First-principles data

P in an interstitial position in vanadium silicide VSi2 in P6_222 (under 1 bar each of PH3 and H2, if no compound forms) was studied in r2SCAN+rVV10 on rescaled r2SCAN geometries (remark: not checked against measurements), where its log10 of the equilibrium concentration of dissolved P in atoms per host atom at 100 °C equals -51.8, its log10 of the equilibrium concentration of dissolved P in atoms per host atom at 400 °C equals -28.7 and its log10 of the equilibrium concentration of dissolved P in atoms per host atom at 800 °C equals -17.9.